r²SCAN gives a free-standing 0.77 nm diameter [111] nanowire of Nb3Al [Pm-3n] (24 atoms per repeat, as Al6Nb18) a N_broken/N_bulk for bonds no longer than 3.49 Å in the ideal cut of 37 % and an undercoordinated atom fraction (as cut, before relaxation) of 88 %.